{"compound": "ordered Sr2.5Ca2.5Bi3", "space_group": "Amm2, No. 38", "method": "r²SCAN+rVV10", "formation energy [eV/atom]": -1.1}
{"compound": "BaYNiTe3", "space_group": "C2/m", "method": "r²SCAN+rVV10", "formation energy [eV/atom]": -1.4}